Simulation summary

K3TlNp2S6 (C2/m) by r2SCAN+rVV10 -> E above hull 33 meV/atom, E$_{coh}$ 4.37 eV atom⁻¹, theoretical density 5.00 g/cm³, E$_{form}$ (SOC) -1.569 eV atom⁻¹